PBEsol on r2SCAN+rVV10 geometries gives Ti_Al substitutional defect at the 180° DW on (112̄0) in wz-AlN (armchair IDB, q = +1, 107 Å² of boundary per defect) (remark: not checked against measurements; uncorrected for its images' field, which can attract the wall) an E_bind (defect–wall, positive when attractive) of 0.094 eV and an absolute difference in defect energy between the two domains of 0.000 eV. r2SCAN on r2SCAN+rVV10 geometries gives Sc in place of Al paired with Sc in place of Al at the 180° domain wall on (21-30) in wurtzite AlN (an IDB* with a kink every 2½ cells, whose step moves those kinks, charge 0, defect at (0.333, 0.667, 0) and (-0.333, 0.333, 0.5) of the non-polar parent's cell, one defect per 82 Å² of wall) (remark: not checked against measurements) an E_bind (defect–wall, positive when attractive) of 0.004 eV and an absolute difference in defect energy between the two domains of 0.000 eV. LDA on r2SCAN+rVV10 geometries gives Y in place of Al paired with O in place of N at the 180° domain wall on (11-20) in wurtzite AlN (the armchair inversion boundary, charge +1, defect at (0.333, 0.667, 0) and (-0.333, 0.333, 0) of the non-polar parent's cell, one defect per 107 Å² of wall) (remark: not checked against measurements; uncorrected for its images' field, which can attract the wall) an E_bind (defect–wall, positive when attractive) of 0.145 eV and an absolute difference in defect energy between the two domains of 0.000 eV. r2SCAN+rVV10 gives a Pb vacancy at the 180° domain wall on (100) in tetragonal PbTiO₃ (a, b lattice-matched to SrTiO₃, defect charge -2 e, position (0, 0, 0) in fractions of the non-polar parent unit cell, 1 defect/65 Å² of domain wall) (remark: not checked against measurements; uncorrected for its images' field, which can attract the wall) an E_bind (defect–wall, positive when attractive) of 0.191 eV and an absolute difference in defect energy between the two domains of 0.001 eV. r2SCAN+rVV10 predicts that a vacancy of Al at the 180° domain wall on (10-10) in wurtzite AlN (the zigzag inversion boundary IDB*, charge -3, one defect per 185 Å² of wall) (remark: not checked against measurements; uncorrected for its images' field, which can attract the wall) has an E_bind (defect–wall, positive when attractive) of 0.714 eV and an absolute difference in defect energy between the two domains of 0.000 eV. LDA on r2SCAN+rVV10 geometries predicts that polar orthorhombic Pca2₁ Hf₀.₅Zr₀.₅O₂ with Al on an Hf site paired with a vacant O site at the 180° domain wall on (010) (DW with tetragonal motif retained and polar layers lined up, [001] layered cation order, net defect charge +1 e, frac. coords (0, 0, 0) and (-0.25, -0.25, 0.25) in the nonpolar parent, O site (CN 3), 53 Å² of DW per defect) (remark: not checked against measurements; the wall slides freely from some places; uncorrected for its images' field, which can attract the wall) has an E_bind (defect–wall, positive when attractive) of 1.221 eV. r2SCAN on r2SCAN+rVV10 geometries gives substitutional V on the Nb site at the 180° (112̄0) domain wall of LiNbO₃ (R3c) (Y domain wall, defect in charge state 0 at fractional (0, 0, 0) of the non-polar rhombohedral parent cell, 82 Å² of wall area per defect) (remark: not checked against measurements) an E_bind (defect–wall, positive when attractive) of -0.019 eV and an absolute difference in defect energy between the two domains of 0.001 eV. r2SCAN on r2SCAN+rVV10 geometries gives Ge_Al substitutional defect at the 180° DW on (101̄0) in wz-AlN (IDB* zigzag wall, q = +1, 93 Å² of wall per defect) (remark: not checked against measurements; uncorrected for its images' field, which can attract the wall) an E_bind (defect–wall, positive when attractive) of 0.017 eV and an absolute difference in defect energy between the two domains of 0.000 eV. r2SCAN+rVV10 predicts that the Mn_Ti–V_O defect complex at the 180° (100) domain wall in tetragonal PbTiO₃ (with a and b clamped to SrTiO3, charge 0, defect at (0.5, 0.5, 0.5) and (0.5, 0, 0.5) of the non-polar parent's cell, one defect per 65 Å² of wall) (remark: not checked against measurements) has an E_bind (defect–wall, positive when attractive) of 0.459 eV and an absolute difference in defect energy between the two domains of 0.000 eV. r2SCAN on r2SCAN+rVV10 geometries gives C_N substitutional defect at the 180° DW on (213̄0) in wz-AlN (IDB* with kinks every 2½ cells, wall stepping by motion of these kinks, -2% biaxial strain perpendicular to the polar axis, charge state -1, one defect per 81 Å² of wall area) (remark: not checked against measurements; uncorrected for its images' field, which can attract the wall) an E_bind (defect–wall, positive when attractive) of 0.015 eV and an absolute difference in defect energy between the two domains of 0.000 eV. PBEsol on r2SCAN+rVV10 geometries predicts that Si impurity replacing Hf at the 180° DW on (010) in the polar o-phase (Pca2_1) of HfO₂ (with the tetragonal pattern kept and the polar layers in register, at -1% biaxial strain across the polar axis, charge 0, defect at (0, 0, 0) of the non-polar parent's cell, one defect per 53 Å² of wall) (remark: not checked against measurements; the wall slides freely from some places; the wall is held partway through a step, so it depends on the defects' spacing) has an E_bind (defect–wall, positive when attractive) of 0.704 eV. PBEsol on r2SCAN+rVV10 geometries predicts that tetragonal PbTiO₃ with F replacing O at the 180° domain wall on (100) (a, b lattice-matched to SrTiO₃, defect charge +1 e, position (0.5, 0.5, 0) in fractions of the non-polar parent unit cell, 1 defect/65 Å² of domain wall) (remark: not checked against measurements; uncorrected for its images' field, which can attract the wall) has an E_bind (defect–wall, positive when attractive) of 0.141 eV and an absolute difference in defect energy between the two domains of 0.001 eV.